Calculated properties

When HfO2:(Si,Ti) in the polar Pca2₁ phase, on 3.12% and 3.12% of cation sites respectively (stress-free, one quasi-random Hf30SiTiO64 cell, single domain, axis 1 the long one and 3 along the polarization as counted from fluorite) is calculated with PBEsol (remark: not checked against measurements), the piezoelectric strain coefficient d33 is -2.2 pm/V, the piezoelectric strain coefficient d31 is -7.8 pm/V, the piezoelectric strain coefficient d32 is -2.1 pm/V, the piezoelectric strain coefficient d15 is -9.3 pm/V, the piezoelectric strain coefficient d24 is 12.1 pm/V and the substrate-clamped piezoelectric response d33,f along c is -4.53 pm/V.
When adsorbed cyclic CH(SiH3)CHCHCHCH on the CoSi2(110) surface exposing both Co and Si is calculated with detailed balance with unit sticking on rev-vdW-DF2 (remark: this method missed its lab check on binding energies), the log10(k_des/s⁻¹) at 200 °C is 4.0, the log10(k_des/s⁻¹) at 300 °C is 6.6 and the log10(k_des/s⁻¹) at 400 °C is 8.3.
We ran PBE0-D3(BJ) on gaseous ZnMeBr and found that its dipole moment of the molecule, μ is 2.35 D, its highest occupied molecular orbital (HOMO) energy is -8.16 eV, its calculated E_LUMO − E_HOMO is 7.35 eV, its zero-point correction is 95.7 kJ mol⁻¹, its S⦵(298 K) is 301 J/(mol K) and its harmonic wavenumber of the most intense infrared absorption is 714 cm⁻¹.
We ran PBEsol ΔSCF on r²SCAN+rVV10 geometries on a C atom (in C6H20AlN3; bonded to 3 H and N; C-N 1.49 Å; one of 4 alike) of reacted Al(NMe2)3 (turned into C6H20AlN3 (with H2 from the slab, on O)) on amorphous SiO2 bearing 4.1 OH groups per square nanometer (coverage 0.69 per nm²) (remark: not checked against measurements; one small patch, and a learned potential made the glass; the surface is metastable, as it has a lower form; other products may be lower) and found that its C 1s BE shift referenced to C with 3 H and one N as bonded neighbours in Al(NMe2)3 vapour is 0.72 eV.
When the reaction Zr* + 4 F* + CF3COOH(g) → Zr vacancy + ZrF3(CF3COO)(g) + HF(g) at a top Zr atom (originally bonded to 6 F) on (100)-oriented β-ZrF4 surface (1.54 nm² cell) is calculated with r²SCAN+rVV10 (remark: this method missed its lab check on which materials etch), the ΔE_rxn per atom removed (overall reaction) is 3.71 eV.
We ran r²SCAN + T-matrix and Boltzmann transport on S_As in AlAs (aluminium arsenide) (charge +1, no free-carrier scattering, 1e20 defects/cm³) (remark: this method missed its lab check on dopants that give free carriers) and found that its average phonon-defect relaxation rate 1/τ at 0.5 THz, mass mismatch only is 0.0050 ns⁻¹, its average phonon-defect relaxation rate 1/τ at 1 THz, mass mismatch only is 0.084 ns⁻¹, its average phonon-defect relaxation rate 1/τ at 1.5 THz, mass mismatch only is 0.46 ns⁻¹, its average phonon-defect relaxation rate 1/τ at 2 THz, mass mismatch only is 1.7 ns⁻¹, its average phonon-defect relaxation rate 1/τ at 3 THz, mass mismatch only is 14 ns⁻¹ and its average phonon-defect relaxation rate 1/τ at 4 THz, mass mismatch only is 39 ns⁻¹.
When the Σ15 (5-12)[11-2] symmetric tilt grain boundary in fluorite NiSi2 is calculated with PBEsol + Landauer transport (remark: the same calculation in r2SCAN missed its lab check on pure metals' clean boundaries), the AR is 2.97 fΩ m², the 1 − T̄ (T̄ = mean electron transmission probability) is 63.0 % and the Landauer G/A is 0.2126 ×10¹⁵ S/m².
When a Ga atom (bonded to 5 O; 3.06 Å from the defect) at an O vacancy holding one H (charge +1; as H on metal; the missing O was bonded to 2 In and 1 Ga; nearest metals In at 2.0 Å, In at 2.1 Å, Ga at 2.8 Å, In at 3.1 Å and Ga at 3.2 Å) in a-InGaO (In:Ga = 2:1) is calculated with r2SCAN (remark: such values missed their lab check; a learned potential made the glass; includes a lasting rearrangement of the glass), the ⁷¹Ga quadrupolar coupling constant C_Q is -8.2 MHz and the EFG tensor asymmetry is 0.89.